DFT results

DFT (r2SCAN) gives the (001) surface of La2IrAgZn (P21/m) (ending in LaAgZn over Ir) a surface energy of 0.70 J/m2.
DFT (r2SCAN) gives the (112) surface of HfNiPtCu (I-4m2) (ending in HfNiPtCu over HfNiPtCu) a surface energy of 1.99 J/m2.
DFT (r2SCAN) predicts that the (101) surface plane of GaNi₂Tm₆ (Immm) (top layer a half-occupied layer of Ga, then TmNi) has a surface energy of 1.25 J/m2.
DFT (r2SCAN) predicts that the (110) surface of SrN2 (I4/mmm) (ending in SrN2 over SrN2) has a surface energy of 0.45 J/m2.
DFT (r2SCAN) predicts that the (100) surface plane of Na₃InP₂O₈ (C2/m) (top layer a half-occupied layer of O, then Na) has a surface energy of 0.78 J/m2.
DFT (r2SCAN) gives the (001) surface plane of Ga₂Co₃Fe (P4/mmm) (top layer a half-occupied layer of Co, then Ga, Co and Fe) a surface energy of 2.22 J/m2.
r²SCAN+rVV10 gives the (111) surface of InTe (Fm-3m) (ending in half a plane of In over Te) a surface energy of 0.40 J/m2.
DFT (r2SCAN) predicts that the (0001) surface plane of TiCaTeO₆ (P312) (top layer a half-occupied layer of Ca, then 3 O) has a surface energy of 0.90 J/m2.
DFT (r2SCAN) predicts that the (01-18) surface of calcite-type AlBO3 (R-3c) (ending in O over AlBO) has a surface energy of 1.37 J/m2.
DFT (r2SCAN) predicts that the (101) surface plane of OsMg₂BaH₈ (P4₂/mmc) (top layer a half-occupied layer of H, then H) has a surface energy of 0.90 J/m2.
r²SCAN+rVV10 gives the (001) surface plane of SnSr₂GeTe₄ (P2/m) (top layer a half-occupied layer of SnGe, then 2 Te) a surface energy of 0.34 J/m2.
DFT (r2SCAN) gives the (11-21) surface plane of Zn₂YbAs₂ (P-3m1) (top layer Zn, then As) a surface energy of 0.99 J/m2.
DFT (r2SCAN) gives the (10-10) surface plane of Al₅Ir₂ (P6₃/mmc) (top layer a half-occupied layer of Al, then Al) a surface energy of 1.56 J/m2.
DFT (r2SCAN) predicts that the (100) surface plane of SrSnP₂O₈ (C2/c) (top layer a half-occupied layer of Sr, then O) has a surface energy of 0.88 J/m2.
DFT (r2SCAN) gives the (110) surface plane of ReKO₄ (I4₁/a) (top layer O, then O) a surface energy of 0.26 J/m2.
r²SCAN+rVV10 predicts that the (110) surface plane of SnHgAg₂S₄ (I-42m) (top layer a half-occupied layer of Ag, then S) has a surface energy of 0.52 J/m2.
DFT (r2SCAN) gives the (110) surface plane of W₂InNaO₈ (P2/c) (top layer a half-occupied layer of O, then a half-occupied layer of O, WO, In, a half-occupied layer of O and 2 O) a surface energy of 0.56 J/m2.
DFT (r2SCAN) predicts that the (110) surface plane of bcc Ca (top layer Ca, then Ca) has a surface energy of 0.50 J/m2.
r²SCAN+rVV10 predicts that the (210) surface plane of AlGaSrTe₄ (P4/nbm) (top layer Te, then Sr (out of SrGaAl), Te, Te, GaAl (out of SrGaAl) and Te) has a surface energy of 0.44 J/m2.
DFT (r2SCAN) predicts that the (010) surface plane of alpha-Bi₂Pd (C2/m) (top layer Bi2Pd, then Bi2Pd) has a surface energy of 0.65 J/m2.
DFT (r2SCAN) predicts that the (110) surface plane of TiSi₂O₆ (C2/c) (top layer O, then TiO) has a surface energy of 0.76 J/m2.
DFT (r2SCAN) gives the (10-10) surface plane of CrHfC (P-62m) (top layer Hf, then C) a surface energy of 2.17 J/m2.
r²SCAN+rVV10 gives the (100) surface plane of ZnSr₂AsP (Cmc2₁) (top layer ZnSr2AsP, then ZnSr2AsP) a surface energy of 1.08 J/m2.
DFT (r2SCAN) predicts that the (100) surface plane of Ru₂Mg₃Y₄ (P2/m) (top layer a half-occupied layer of Mg, then Y) has a surface energy of 0.76 J/m2.